Calculated properties

Si(001)-2x1:H, reaction SiHCl3(g) + H* → SiHCl2* + HCl(g) (exchange with a surface group; the two bonds swap partners) at a surface Ge atom next to Ge, lateral cell area of 2.36 nm² | r²SCAN+rVV10 | d_Si-Ge (new bond, final state): 2.37 angstrom